Cr2Mn3Al intermetallic [P4/mmm], (101) face, film 10.6 angstroms in thickness by PBEsol (remark: doubtful) -> E_vac − EF 4.17 eV
barium niobium rhodium arsenide (BaNbRhAs2) [I-4m2], (100) face, film 10.2 angstroms in thickness by PBEsol -> E_vac − EF 3.85 eV